Compound  Case  Method  Remark  ¹⁷O quadrupolar coupling constant C_Q [MHz]  Electric-field-gradient (EFG) asymmetry η
underdense amorphous InGaZnO4 of density 5.53 g/cm³  O atom (bonded to 3 In at 2.06 to 2.20 Å), quenched structure 1, no defects  DFT-r2SCAN  such values missed their lab check; a learned potential made the glass  -3.32  0.57